First-principles data

MgNb2S4 (Pnnm), (100) slab, slab thickness = 11.5 Å
functional: HSE06
remark: doubtful: the run may have ended in a false, metastable or unconverged electronic or spin state
CBM depth below vacuum: 4.6 eV